First-principles data

- bare (010)-oriented β-Ga2O3 surface, surface O atom (bonded to 2 Ga, and to C of the adsorbate; 0.9 Å above the adsorbate-free surface's top heavy atom) beside intact adsorbed HCOOH, adsorbate coverage of 0.73 per nm²: r2SCAN ΔSCF on r2SCAN+rVV10 geometries (remark: its lab check passed, but had no case like this; the surface is metastable, as it has a lower form; at best metastable, as a reacted form is lower; a bond of the surface opens) binding energy E_b of the oxygen 1s level with respect to the vacuum level of the surface without adsorbates (calibrated to one measured line) 537.71 eV, ΔBE(O 1s) vs. the substrate peak 1.37 eV, initial-state contribution to the O 1s core-level shift relative to the substrate peak 1.10 eV, screening component of the substrate-referenced oxygen 1s binding-energy shift 0.27 eV
- pristine wurtzite ZnO(10-10), surface O atom (bonded to 3 Zn, and to Zn of the adsorbate; level with the adsorbate-free surface's top heavy atom) beside the adsorbed product of the step ZnEt2 → ZnEt* + Et*, adsorbate coverage of 0.75 per nm²: HSE06 ΔSCF on r2SCAN+rVV10 geometries (remark: its lab check passed, but had no case like this; the product may have lower forms) binding energy E_b of the oxygen 1s level with respect to the vacuum level of the surface without adsorbates (calibrated to one measured line) 535.33 eV, ΔBE(O 1s) vs. the substrate peak -0.05 eV
- α-quartz SiO2(0001) with a geminal silanol surface concentration of 9.7 × 10¹⁴ cm⁻², O atom (in a molecule with no bond to the surface; bonded to C; accepting 2 H bonds from O) of intact adsorbed acetic acid, adsorbate coverage of 0.70 per nm²: HSE06 ΔSCF on r2SCAN+rVV10 geometries (remark: its lab check passed, but had no case like this) binding energy E_b of the oxygen 1s level with respect to the vacuum level of the surface without adsorbates (calibrated to one measured line) 538.60 eV, ΔBE(O 1s) vs. the substrate peak 0.62 eV
- bare, unpassivated (-111) surface of the monoclinic polymorph of ZrO2, O atom (bonded to H and O, and to Zr of the surface; donating an H bond to O) of intact adsorbed H2O2, adsorbate coverage of 0.75 per nm²: r2SCAN ΔSCF on r2SCAN+rVV10 geometries (remark: its lab check passed, but had no case like this; at best metastable, as a reacted form is lower; less sure, as electrons probably drifted into a level that the hole pulls down) binding energy E_b of the oxygen 1s level with respect to the vacuum level of the surface without adsorbates (calibrated to one measured line) 538.50 eV, ΔBE(O 1s) vs. the substrate peak 3.35 eV, screening component of the substrate-referenced oxygen 1s binding-energy shift 1.22 eV
- bare, unpassivated (-111) surface of the monoclinic polymorph of HfO2, O atom (bonded to C; 2.7 Å above the adsorbate-free surface's top heavy atom; one of 2 alike) of intact adsorbed W(CO)6, adsorbate coverage of 0.76 per nm²: PBEsol ΔSCF on r2SCAN+rVV10 geometries (remark: its lab check passed, but had no case like this) binding energy E_b of the oxygen 1s level with respect to the vacuum level of the surface without adsorbates (calibrated to one measured line) 538.29 eV, ΔBE(O 1s) vs. the substrate peak 2.63 eV
- bare α-Al2O3(0001), surface O atom (bonded to 3 Al, and to B of the adsorbate; level with the adsorbate-free surface's top heavy atom) beside intact adsorbed BH3, coverage 0.73 per nm²: r2SCAN ΔSCF on r2SCAN+rVV10 geometries (remark: its lab check passed, but had no case like this) binding energy E_b of the oxygen 1s level with respect to the vacuum level of the surface without adsorbates (calibrated to one measured line) 536.87 eV, ΔBE(O 1s) vs. the substrate peak 1.53 eV, initial-state contribution to the O 1s core-level shift relative to the substrate peak 1.14 eV, screening component of the substrate-referenced oxygen 1s binding-energy shift 0.39 eV
- bare anatase TiO2(101), surface O atom (bonded to 2 Ti, and to In of the adsorbate; level with the adsorbate-free surface's top heavy atom) beside intact adsorbed InMe3, coverage 0.86 per nm²: r2SCAN ΔSCF on r2SCAN+rVV10 geometries (remark: its lab check passed, but had no case like this) binding energy E_b of the oxygen 1s level with respect to the vacuum level of the surface without adsorbates (calibrated to one measured line) 535.66 eV, ΔBE(O 1s) vs. the substrate peak 0.08 eV, initial-state contribution to the O 1s core-level shift relative to the substrate peak -0.02 eV, screening component of the substrate-referenced oxygen 1s binding-energy shift 0.10 eV
- pristine hexagonal La2O3(0001), surface O atom (bonded to 3 La, and to Si of the adsorbate; 0.6 Å above the adsorbate-free surface's top heavy atom) beside reacted SiHCl3 (split into Cl2HSi (on La and O) and Cl (on La)), adsorbate coverage of 0.83 per nm²: r2SCAN ΔSCF on r2SCAN+rVV10 geometries (remark: its lab check passed, but had no case like this; other products may be lower; a little less sure, as it converged slowly) binding energy E_b of the oxygen 1s level with respect to the vacuum level of the surface without adsorbates (calibrated to one measured line) 535.76 eV